Calculations on the reaction Ga* + 3 F* + N2H4(g) → Ga vacancy + GaF3(N2H4)(g) at a top Ga atom (originally bonded to 5 F) on GaF3(01-12) at its fivefold site (2.01 nm² cell) with RPBE//r2SCAN+rVV10 (remark: not checked against measurements) yield an overall reaction energy per atom removed of 0.99 eV.
Calculations on the layered Ruddlesden-Popper perovskite Ba₄Hf₃O₁₀ ((001) film at 0% biaxial strain, space group I4/mmm) with r2SCAN+rVV10 (remark: not checked against measurements) yield a mean bond length of Ba of 2.900 Å, a shortest bond of Ba of 2.639 Å, an effective coordination number of Ba of 10.3, a largest displacement of Ba from its ideal site of 0.06 Å, a mean bond length of Hf of 2.083 Å and a shortest bond of Hf of 2.075 Å.
Calculations on a surface Ge atom (bonded to 3 Ge, and to N of the adsorbate; 1.8 Å below the adsorbate-free surface's top heavy atom) beside reacted Hf(NMe2)4 (turned into C8H24ClHfN4 (with Cl from the slab, on Ge)) on Cl-terminated Ge(100)-(2×1) (one Cl per dimer atom) (coverage 0.78 per nm²) with r2SCAN on r2SCAN+rVV10 geometries (remark: other products may be lower) yield a Bader charge of Ge (ground state) of 0.59 e.
With ωB97X-D3(BJ), we obtain for the exchange reaction TaH₃Br₂(g) + SiH₄(g) → TaH₄Br(g) + SiH₃Br(g) a reaction entropy at 298 K and 1 bar of 18.5 J/(mol K) and a zero-point contribution to the reaction enthalpy of -4.5 kJ/mol.
Calculations on iron substituting for gallium neighboring the fluorine interstitial in wurtzite GaN (net spin 4 μB at charge 0 and 5 μB at charge -1) with DD-r2SCAN (remark: the same atoms are lower as another defect; such barriers missed their lab check, and real ones can be far lower) yield a classical capture barrier from the configuration-coordinate curves (electron capture at charge 0) of 1.20 eV, a Marcus capture barrier (electron capture at charge 0) of 1.68 eV and a Marcus capture barrier (hole capture at charge -1) of 0.08 eV.
Calculations on a free-standing (101) film of 6 cation layers cut from anatase (I41/amd) TiO2 (2×1 cell, bare, doped with 2 In for Ti and 1 O vacancy per 39 Å² cell, dopants in the middle layers) with one-shot HSE06 on r2SCAN+rVV10 orbitals and geometries (remark: not checked against measurements; one-shot gaps come out too wide in this compound; the k-mesh can miss a band edge) yield an electron affinity (mean of both faces) of 4.04 eV and a calculated band gap (counting any surface states) of 4.36 eV.
Calculations on a Ga atom (bonded to 4 O; 3.80 Å from the defect) at interstitial H (charge -1; as a hydroxyl; nearest metals Zn at 2.5 Å, Ga at 2.5 Å, Zn at 2.6 Å, Zn at 2.7 Å and Zn at 3.0 Å) in amorphous ternary oxide containing gallium and zinc in a mole ratio of 1 to 2 with LAK on r2SCAN geometries (remark: such values missed their lab check; a learned potential made the glass; metals trap two of the electrons, and in HSE06 such forms are almost never as stable as charge +1; includes a lasting rearrangement of the glass) yield a quadrupole coupling C_Q of ⁷¹Ga of 16.2 MHz.
Calculations on a C atom (bonded to 3 H and N; C-N 1.46 Å; one of 4 alike) of intact adsorbed Hf(NMe2)4 on hydroxylated wurtzite ZnO(0001) with a bridging OH density of 5.6 × 10¹⁴ cm⁻² (coverage 0.92 per nm²) with PBEsol ΔSCF on r2SCAN+rVV10 geometries (remark: not checked against measurements; the slab has an unscreened polarization field; a bond of the surface opens) yield a core-level C 1s binding-energy shift (relative to C bonded to 3 H and N in gaseous Hf(NMe2)4, a mean over 8 such atoms) of -2.39 eV.